Simulation summary

| Compound | Method | Result |
|---|---|---|
| Si hopping along Si²⁺-O-Si³⁺ at a Si(110)/SiO2 interface, model D (across 12: Si-O-Si 134°) | HSE06 (CP2K, on relaxed structures) | migration energy barrier 1.30 eV |
| O_ads on Ir(111) covered with one monolayer of Co (strain = -4.8%) | BEEF-vdW (Quantum ESPRESSO) | differential O chemisorption energy (1/2 → 1 ML) -1.44 eV |
| O_ads on Ir(111) covered with one monolayer of Pd (strain = +1%) | the mean of r²SCAN and BEEF-vdW | adsorption energy ΔE_O at θ = 1/4 ML -1.06 eV; frequency of the oxygen vibration normal to the surface at 1/4 ML coverage 449 1/cm; energy to exchange the top two layers with adsorbed oxygen 0.059 eV/atom |
| oxygen on a monolayer of Mo on Rh on Os(0001) | r²SCAN (VASP) | adsorption energy ΔE_O at θ = 1/4 ML -4.37 eV; E_ads(O) from 1/4 to 1/2 ML -4.38 eV; differential O chemisorption energy (1/2 → 1 ML) -3.79 eV |